{"compound": "Cl₈Cs₃KMg₂", "space_group": "P-3m1, #164", "method": "r²SCAN+rVV10", "average QTAIM charge of Cs [e]": 0.89, "average QTAIM charge of K [e]": 0.84, "average QTAIM charge of Mg [e]": 1.72, "average QTAIM charge of Cl [e]": -0.87}
{"compound": "As₃InO₉", "space_group": "Cc, #9", "method": "r²SCAN", "electron effective mass m* [m₀]": 0.48}